First-principles data

According to the Bethe-Salpeter equation for an X-ray absorption spectrum (on r2SCAN's bands), HfTe4Cl6 [P-1] (remark: at one of Cl's 3 sites) has a cross-section at the first peak of the Cl K edge by the Bethe-Salpeter equation of 0.12 Mb. At the Boltzmann equation in r2SCAN+U level, LiNi3AlO5 [C2/m] shows a share of the lattice thermal conductivity that is tunnelling between modes at 300 K by the Boltzmann equation in r2SCAN+U of 7.00 % and a mean width of the phonons, as a share of their frequency, at 300 K by the Boltzmann equation in r2SCAN+U of 1.90 %. At the DFT-r2SCAN level, ScPd3Sn [Pnma] shows a net moment of 0.00 μB/atom. At the DFT-r2SCAN level, a (01-18)-oriented surface of Y3N2 [R-3m] shows a surface energy of 1.09 J/m2. According to DFT-r2SCAN, Mg2CdS3 [Fdd2] has a largest coupling of a longitudinal thickness vibration of 1.9 %, a largest longitudinal piezoelectric strain coefficient of 5.9 pC/N, a largest longitudinal piezoelectric stress coefficient of 0.35 C/m², a largest transverse coefficient e31,f of a clamped film of 0.32 C/m², a largest longitudinal piezoelectric voltage coefficient of 90.3 mV m/N and a largest harvesting figure e31,f²/ε of 1.6 GPa. At the r2SCAN, for the best-conducting or the mean polarisation level, MnCuAl2 [I4/mmm] (remark: above a zero of ε1 at 0.70 eV that is too damped to count) shows an energy of the lowest plasmon for the best-conducting or the mean polarisation of 17.40 eV. According to DFT-r2SCAN, Tb2Cr2C3 [C2/m] has an energy of formation of -0.35 eV/atom. At the DFT-r2SCAN level, Zr32C31 [Pm-3m] shows an energy of formation of -1.00 eV/atom. At the r2SCAN+rVV10 level, Ge2Sb2Se5 [P-3m1] shows a net moment of 0.00 μB/atom. According to r2SCAN+rVV10, ordered Mg0.5Zn0.5S [Pmn2_1] has a shear modulus of 26 GPa and a Young's modulus of 70 GPa. At the isotropic Eliashberg theory in r2SCAN level, MoGeAs [C2/m] (spin-orbit: if heavy) shows a superconducting temperature by isotropic Eliashberg theory of 0.0 K. At the r2SCAN+rVV10 level, the (001) surface of InTaO3 [C2/m] shows a surface energy of 0.31 J/m2. At the r2SCAN, quasi-harmonic to first order level, CaAs2O6 [P-31m] shows a thermal expansion along c at 300 K by r2SCAN of 8.1 10⁻⁶/K. According to r2SCAN+rVV10, Li4Co3Ti3Sb2O16 [Cm] has a quadrupole coupling of ¹²¹Sb of 2.10 mm/s. At the DFT-r2SCAN level, TiV3 [Fm-3m] shows a volume of 15.0 Å³/atom. At the r2SCAN+rVV10 level, Na2AsTe3 [P2_1/c] shows a density of 4.18 g/cm³, an energy above competing phases of 81 meV/atom and a cohesive energy of 2.64 eV/atom. According to DFT-r2SCAN, Mg2PbN [P-3m1] has a volume of 17.8 Å³/atom. According to DFT-HSE06, Gd5Y3O12 [I212121] has a calculated band gap of 5.30 eV. According to r2SCAN, harmonic, Hg2Ge2AsP3 [C2] has a lowest optical phonon at Γ (negative if imaginary) by r2SCAN of 35 cm⁻¹, a highest phonon at Γ without the LO shift by r2SCAN of 371 cm⁻¹, a lowest phonon among the waves that double the cell (negative if imaginary) by r2SCAN of 27 cm⁻¹, a most imaginary phonon (negative, or 0 if there is none) by r2SCAN of 0 cm⁻¹, a top of the phonon spectrum by r2SCAN of 372 cm⁻¹ and a mean phonon frequency by r2SCAN of 194 cm⁻¹. According to DFT-r2SCAN, GaGeO3 [C2/c] has a volume of 12.2 Å³/atom. At the DFT-PBEsol level, Lu2Se [P6_3/mmc] shows a density of 9.60 g/cm³, an energy above competing phases of 53 meV/atom and a states at Fermi level of 0.84 per eV per atom. According to r2SCAN+rVV10, for the best-conducting or the mean polarisation, SrRhAl4 [Pmma] (remark: above a zero of ε1 at 1.09 eV that is too damped to count) has an energy of the lowest plasmon for the best-conducting or the mean polarisation of 14.24 eV. According to phonons alone in r2SCAN, at 300 K, Pr2ZnSb4 [P-4m2] has a mean free path of electrons at 300 K in r2SCAN of 6.7 nm. At the DFT-r2SCAN level, Pr2Zn7Al [P-4m2] shows a density of 6.73 g/cm³, an energy above competing phases of 4 meV/atom and a states at Fermi level of 0.52 per eV per atom.